PBE gives In$_4$PN$_3$ (P-43m) an enthalpy of mixing ΔH$_{mix}$ from the F-43m end members InP and InN of 122.5 meV/atom.